First-principles data

RPBE run on InP (space group F-43m), ordered alloy with B substituting for 1 of 8 In atoms, neutral In7BP8 supercell, space group F-43m, (111)[11-2] shear, all other stress components relaxed (remark: not checked against measurements; earlier instabilities weren't tested) finished: change in the ideal shear strength from the pure host's = -12.3 %